Simulation summary

compound & symmetry & functional & remark & highest zone-center phonon frequency [cm⁻¹] \\
\hline
MoGeSi & I4mm & LDA & without LO-TO splitting & 369 \\
RhLaSiN & P4/nmm & PBEsol & without LO-TO splitting & 776 \\